With HSE06//r²SCAN+rVV10, we obtain for the reaction HCl(g) → HCl(surface, split or whole) on α-quartz SiO2(10-10) with 7.6 vicinal silanols per nm², after adsorbing 4.6 HCl per nm² (1.31 nm² cell) (remark: not checked against measurements) a mean reaction energy (from zero up to this coverage) of -0.21 eV and a mean reaction energy (from 3.1 per nm² up to this coverage) of -0.22 eV.
Calculations on randomly distributed substitutional Zn on Si sites in titanium disilicide (Fddd) (concentration 18% on the silicon sublattice, 11.9 per 100 sites overall, frozen ions, orientationally averaged) with LDA + Kubo-Greenwood on PBEsol geometries yield a residual resistivity of 63.9 μΩ cm and a residual resistivity per defect concentration of 5.4 μΩ cm per % of sites.
With harmonic transition-state theory on RPBE//rev-vdW-DF2, we obtain for the reaction AlCl* → Al* + Cl* on Al/Cu-terminated η2-CuAl(001) (axes b < c < a) a log10 of the forward rate constant in s⁻¹ (200 °C) of 9.2, a log10 of the forward rate constant in s⁻¹ (300 °C) of 9.8, a log10 of the forward rate constant in s⁻¹ (400 °C) of 10.2, a log10 of the backward rate constant in s⁻¹ (300 °C, per site at unit coverages) of 7.8 and a log10 of the reaction probability per collision from the gas (300 °C) of 0.0.
Calculations on Ta at the fcc Cu Σ13 (320)[001] symmetric tilt boundary (most energetically favourable site, 1 impurity atom per 0.69 nm²) with r2SCAN yield a shortest Ta-Cu distance from the solute of 2.68 Å, a Bader charge of the Ta solute of 1.23 e and a Voronoi volume of the Ta solute of 14.1 Å³.
With r2SCAN, we obtain for ZrN (Fm-3m) (in biaxial tension in (111), equal strains in the plane, free along its normal) (remark: past the first instability in r2SCAN) a mean in-plane true stress (at 20% biaxial strain) of -1.33 GPa.
With PBEsol, we obtain for monolayer MoSe₂ with an adsorbed Sn_2 cluster (lowest-energy structure found, unreacted with the surface) (remark: the same calculation in r2SCAN+rVV10 missed its lab check; the program warned about an electronic state) a binding energy per atom against free atoms (positive if bound) of 2.08 eV.
Calculations on the splitting of an acac ligand from adsorbed Mo(acac)3, giving adsorbed Mo(acac)2 and co-adsorbed acac, on the molybdenum (110) surface precovered with 3.4 C₂H₅ per square nanometre (1.75 nm² cell, acac: acetylacetonate) with optB88-vdW//rev-vdW-DF2 (remark: the same calculation in rev-vdW-DF2 missed its lab check on clean surfaces' barriers) yield an activation barrier from the adsorbed reactant of 0.12 eV and an energy of the transition state relative to the gas-phase reactant of -3.82 eV.
Calculations on polar orthorhombic (Pca21) HfO2 with Gd on 12.5% of the cation sites and compensating vacancies on 3.12% of the O sites ((111) film at +2% biaxial strain, one quasi-random Hf28Gd4O62 cell, lowest unconstrained path found for polarization reversal in 32 formula units) with r²SCAN+rVV10 (remark: not checked against measurements) yield a switching barrier of 39.0 meV per formula unit.
With HSE06 on r²SCAN geometries, we obtain for a Ga atom (bonded to 4 O at 1.79 to 1.99 Å) in amorphous In-Ga-Zn oxide (In:Ga:Zn = 2:3:1) (defect-free, quenched sample 6) (remark: such values missed their lab check; a learned potential made the glass; the sign means little, as η is near 1) a quadrupole coupling C_Q of ⁷¹Ga of -20.3 MHz.
Calculations on a V_N-Zr_Al pair in wurtzite aluminium nitride (charge +1, spin 1/2, about Cs symmetry, nucleus: Al with 4 N at 1.89 to 1.90 Å, 3.19 Å from the atom with the most spin) with r²SCAN on HSE06 geometries (remark: the isotropic part lacks core polarization) yield an isotropic ²⁷Al hyperfine coupling a of 8.18 MHz and an axial ²⁷Al hyperfine coupling b (A∥ = a + 2b) of 0.87 MHz.
With PBEsol, we obtain for Hf₀.₅Zr₀.₅O₂ (polar orthorhombic Pca2₁) doped with Sr on 6.25% of the cation sublattice and charge-balanced by vacancies on 3.12% of O sites ((001) layer under equibiaxial strain of 0%, one Hf₁₅Zr₁₅Sr₂O₆₂ special quasi-random cell, domain-wall-free switching through Pbcm with oxygen displaced across the cation layers) (remark: not checked against measurements) a switching barrier of 133.7 meV per formula unit, an energy of the reversed state relative to the start, with the dopants left in place of 0.6 meV per formula unit and a spontaneous polarization (half the charge switched along c) of 62.6 μC/cm².
With ωB97M-V/C-PCM//B3LYP-D4, we obtain for the aqueous oxidation of the Si-Ge bond of Si(GeH3)(OH)2-GeH3 (a cluster model of SiGe) by HO2⁻ (4 further explicit waters, etchant at 1 mol/L, multistep oxidation) (remark: this method missed its lab check; ωB97M-V's barriers for Ge and SiGe are far above those from measured etch rates) a Gibbs energy barrier at 25 °C (largest rise from the reactants or any minimum reached first) of 36.0 kJ/mol and a log10 of the Eyring rate per bond in s⁻¹ (25 °C, 1 mol/L of etchant) of 6.5.